Computed values

HfPd2 in Immm, on the lattice of TaPd2
functional: HSE
average DOS within approximately ±0.2 eV of the Fermi level: 0.394 states/eV per atom
average Fermi velocity: 6.222 10⁵ m/s

Zr3SiSe in Cmcm, +2.4% biaxial strain in the (001) plane
functional: rSCAN
average DOS within approximately ±0.2 eV of the Fermi level: 0.603 states/eV per atom